Calculated properties

BiSnCs(11-20) surface [P6_3mc, no. 186], 9.2 Å thick by HSEsol → ionization energy 3.57 eV
AlInS2(010) surface [Ima2, no. 46], 13.5 Å thick by DFT-r2SCAN → ionization energy 5.14 eV
CdPb4S5(001) surface [I4/m, no. 87], 8.8 Å thick by HISS → ionization energy 5.18 eV
cubic dimagnesium germanide(110) surface, 11.2 Å thick by DFT-PBEsol → ionization energy 3.95 eV